Simulation summary

Within GGA-PBE, HfZrN2 (P3m1, #156) (remark: doubtful: it includes the strain energy of another functional's geometry) is found to have a heat of formation of -1.7 eV atom⁻¹. Na3BiSe3 (P2_13, #198) was studied in GGA-PBE, where its heat of formation equals -0.8 eV atom⁻¹. SrGeTi2O6 (P4mm, #99) was studied in MACE-MPA-0 (machine-learned potential) (remark: doubtful: it relaxed to a cell whose proportions differ from the given one's by over 8%), where its heat of formation equals -2.8 eV atom⁻¹. MgZnO2 (Pmc21) was studied in GGA-PBEsol, where its heat of formation equals -2.1 eV atom⁻¹. Within GGA-PBEsol, Y2Sc2InN5 (Cm, #8) is found to have a heat of formation of -1.5 eV atom⁻¹. Within LDA, Ga4PAs3 (Pmm2, #25) is found to have a heat of formation of -0.3 eV atom⁻¹. Within r²SCAN, Ir5Ni3Ge4 (Pmm2) (remark: doubtful: it includes the strain energy of another functional's geometry) is found to have a heat of formation of -0.1 eV atom⁻¹. Within PET-OMat-S (machine-learned potential), LuAg2 (I4/mmm, #139) is found to have a heat of formation of -0.3 eV atom⁻¹.